DFT results

- Li4Al2GaBSe8 (space group C2): r2SCAN+rVV10 (remark: doubtful: it includes the strain energy of another functional's geometry) mixing enthalpy with respect to I-4 Li2AlBSe4 and I-4 Li2AlGaSe4 8.568 meV per atom